Crystal; Case; Method; Remark; O-N bond length [angstrom]; Harmonic wavenumber of the highest localised defect vibration (host immobilised) [cm⁻¹]; net charge on that O (Bader partitioning) [e]; net charge on that N (Bader partitioning) [e]
N on O's site in amorphous Ga2O3; charge +1, as N bonded to an O, with O bonded to Ga at 1.88 Å, Ga at 2.09 Å, and N bonded to Ga at 1.92 Å, Ga at 1.92 Å, Ga at 1.98 Å; r²SCAN; a learned potential made the glass; 1.505; 826; -0.88; -0.93
amorphous InGaZnO4 with one O atom replaced by N; charge +1, as N bonded to an O, with O bonded to Ga at 1.87 Å, and N bonded to Ga at 1.89 Å, Ga at 1.92 Å, Zn at 2.06 Å; r²SCAN; a learned potential made the glass; 1.542; 776; -0.86; -0.93
N on O's site in amorphous In-Ga-Zn oxide (In:Ga:Zn = 3:1:1); charge +1, as N bonded to an O, with O bonded to Zn at 1.98 Å, Ga at 2.06 Å, Zn at 2.28 Å, and N bonded to In at 2.12 Å, In at 2.19 Å, In at 2.26 Å; r²SCAN; a learned potential made the glass; 1.549; 720; -0.92; -0.87
N_O in amorphous In-Ga-Zn-O (In:Ga:Zn = 4:1:1); charge +1, as N bonded to an O, with O bonded to In at 2.09 Å, In at 2.56 Å, and N bonded to In at 2.13 Å, In at 2.14 Å, In at 2.22 Å; r²SCAN; a learned potential made the glass; 1.529; 752; -0.86; -0.91
N dopant at the O site of amorphous In-Zn-O with cation ratio In:Zn = 1:3; charge +1, as N bonded to an O, with O bonded to Zn at 1.95 Å, Zn at 2.20 Å, Zn at 2.31 Å, In at 2.35 Å, and N bonded to Zn at 1.92 Å, Zn at 1.99 Å, In at 2.18 Å; r²SCAN; a learned potential made the glass; 1.571; 699; -0.91; -0.91
N dopant at the O site of amorphous In-Zn-O with cation ratio In:Zn = 5:1; charge +1, as N bonded to an O, with O bonded to In at 2.15 Å, In at 2.32 Å, and N bonded to Zn at 1.97 Å, In at 2.27 Å, In at 2.31 Å; r²SCAN; "a learned potential made the glass; in a larger cell the conduction band may take its electrons"; 1.522; 732; -0.88; -0.87
N dopant at the O site of amorphous In-Ga-O with cation ratio In:Ga = 1:2; charge +1, as N bonded to an O, with O bonded to Ga at 2.04 Å, In at 2.31 Å, In at 2.43 Å, and N bonded to Ga at 1.93 Å, Ga at 2.01 Å, In at 2.20 Å; r²SCAN; a learned potential made the glass; 1.524; 771; -0.90; -0.91
N on O's site in amorphous Ga-Zn oxide (Ga:Zn = 5:1); charge +1, as N bonded to an O, with O bonded to Zn at 1.93 Å, Zn at 2.21 Å, and N bonded to Ga at 1.92 Å, Ga at 1.95 Å, Ga at 2.06 Å; r²SCAN; a learned potential made the glass; 1.481; 866; -0.85; -0.93